[PBEsol] SrTl (#221), under biaxial strain of +2.4% in the (001) plane (remark: without LO-TO splitting): top zone-centre optical mode = 88 cm⁻¹
[PBEsol] Ga2AlN2Sb (#156) (remark: without LO-TO splitting): top zone-centre optical mode = 693 cm⁻¹